Simulation summary

Task: estimate the HSE06-D3(BJ)//r²SCAN+rVV10 result for the reaction N2H4(g) + H* → N2H3* + H2(g) (exchange with a surface group; the molecule's H atom bonds to the surface group's H atom, and the rest of the molecule stays on the surface) at a surface Ga atom on otherwise clean GaN(112̄0) (simulation cell of area 1.14 nm²) (remark: not checked against measurements).
Answer: E_ads before reaction (negative = bound) -2.02 eV, reaction energy from separated reactants to separated products -0.59 eV, reaction energy ΔEr before product desorption, referenced to the separated reactants -0.79 eV and gaseous product desorption energy 0.20 eV

Q: What does r²SCAN give for an O atom (bonded to 3 Ga at 1.83 to 1.95 Å) in amorphous InGaO_x (In/Ga = 1/5) (quenched sample no. 3, free of defects) (remark: such values missed their lab check; a learned potential made the glass)?
A: The ¹⁷O quadrupole coupling constant (C_Q) is 5.44 MHz and the electric field gradient asymmetry parameter is 0.04.